CsRbSiH$_{6}$ in No. 216
functional: HISS+SOC
remark: doubtful: it includes the strain energy of another functional's geometry
formation energy referenced to the Fm-3m phases of Cs$_{2}$SiH$_{6}$ and Rb$_{2}$SiH$_{6}$: 4.392 meV/atom